Simulation summary

compound  space group  system  functional  result
Cu3In2AlO6  -  thin film exposing the (100) face, thickness t ≈ 14 Å (ordered-cell indices)  DFT-PBEsol  lattice parameter along the a axis 3.131 Å; b lattice parameter 6.731 Å; mean nearest-neighbour distance 1.878 Å; thickness d from the bottommost to the topmost atom 13.53 Å
Na3BaSr2P3  Amm2  -  MACE-MPA-0 (machine-learned potential)  formation enthalpy -0.80 eV per atom